Task: estimate the rev-vdW-DF2 result for 3-layer WSe2 with AbA BcB AbA stacking (site order bottom to top, uppercase = anion, E_ext = D/ε0 along +z (up), fixed ions) (remark: not checked against measurements).
Answer: theoretical band gap under an applied electric field of 2 V/nm 1.075 eV